DFT results

| formula | space group | system | theory | calculated Eg^dir [eV] |
|---|---|---|---|---|
| Y2TaNbO8 | C2, no. 5 | - | HSE06@PBE | 5.903 |
| SiGe | Pmna, no. 53 | - | PW91 | 0.579 |
| HgZnS2 | Cm, no. 8 | +3% strain along the [010] axis, no transverse cell relaxation | HSE06@PBE | 1.444 |
| Sr2Cl2BrI | R3m | +3.6% biaxial strain in the (0001) plane, other dimensions held | HSE06@PBE | 5.013 |